| Crystal | Symmetry | Case | Method | Remark | Result |
|---|---|---|---|---|---|
| scandium oxide chloride | Pmmn, no. 59 | atomically thin sheet, N = 2 layers | HISS | doubtful | conduction-band effective mass 1.15 m_e |
| Ti<sub>2</sub>V<sub>4</sub>W<sub>3</sub> (10-10) surface | P-3m1, no. 164 | t<sub>film</sub> = 11.3 Å | HSEsol | - | theoretical E<sub>g</sub> 0.0 eV |
| BC<sub>3</sub>K<sub>2</sub>N<sub>3</sub> (010) surface | Fdd2, no. 43 | t<sub>film</sub> = 10.0 Å | r²SCAN+rVV10 | - | E<sub>vac</sub> − E<sub>VBM</sub> 3.9 eV |
| AgO<sub>2</sub>Sr | P4/mmm, no. 123 | - | PBEsol | - | density of states within about 0.4 eV of the Fermi energy 0.150 states/eV per atom |
| TbPdIn | P-62m | - | PBEsol | - | V/N 21 Å^3/atom |
| Li2VGeO5 | P4/nmm | - | HSE06 | doubtful | theoretical largest eigenvalue gap in the neighborhood of the Fermi level 3.500 eV |
| GaMg<sub>2</sub> (10-10) surface | R32, no. 155 | t<sub>film</sub> = 6.2 Å | HSE06 | - | theoretical E<sub>g</sub> 0.0 eV |
| cubic CsYbBr3 | Pm-3m | Cl substituting for Br, 1 in 24 | HSE06 | - | substitutional energy -0.4 eV |
| La4Te2SeS | P2/m, #10 | neutral V_La defect (next to 1 S, 2 Se and 3 Te), 32-atom supercell, elemental reference states | SevenNet-0 (machine-learned potential) | - | formation enthalpy 1.3 eV |
| Hf2MoO6 | C2/m | - | r²SCAN | - | magnetization M 0.2 μB per atom |
| PtSe<sub>6</sub>Sn<sub>2</sub> | C2/m, no. 12 | atomically thin sheet, 1L | r²SCAN | - | CBM depth below vacuum 4.7 eV |
| PtS<sub>2</sub>SnTe<sub>2</sub> | Pm, no. 6 | neutral native S interstitial (S<sub>i</sub>), periodic cell with 24 atoms | HSE06+D3(BJ) | - | theoretical largest eigenvalue gap in the neighborhood of the Fermi level 0.611 eV; theoretical electronic gap between occupied and empty levels 0.611 eV |